Compound, Space group, Theory, Lattice constant a [Å], c-axis lattice parameter [Å]
strontium nickel germanide SrNiGe3, I4mm, r²SCAN, 4.367, 9.961